Simulation summary

When cubic Pt7Co (Fm-3m) (ε_biax = +1% in the (001) plane) is calculated with HISS (remark: doubtful), the volume is 15.0 A^3/atom.